Calculated properties

Task: estimate the BEEF-vdW result for Zr2PdCu (P4/mmm) (+1% uniaxial strain along [110]).
Answer: V/N 18.4 Å^3/atom

Task: estimate the HSE06 result for Mg4ZnCdSe6 (C2).
Answer: onset energy of strong light absorption (abs. coeff. 10/μm) 3.648 eV, reflectivity R(λ = 589 nm) 22.15 %, index of refraction at 589 nm 2.778, extinction coefficient at 589 nm 0.009, index of refraction at 193 nm 2.160 and extinction coefficient at 193 nm 2.377

Task: estimate the r2SCAN result for La8Y2Sb2SeS3 (C2/m).
Answer: ΔE_f -1.30 eV/atom

Q: What does r2SCAN give for Al₃N₂Sb (No. 71)?
A: The ΔE_f is -0.33 eV/atom.